Computed values

1. orthorhombic MgIr6Al5 in #71: r2SCAN NN Ir–Al separation 2.58 Å, NN Mg–Ir separation 2.62 Å